Simulation summary

According to vdW-DF-cx, trigonal Ba3HfTiSnO9 (#156) has an excess enthalpy over a mechanical mixture of P-3m1 Ba3HfSn2O9 and P-3m1 Ba3HfTi2O9 of -3.519 meV/atom.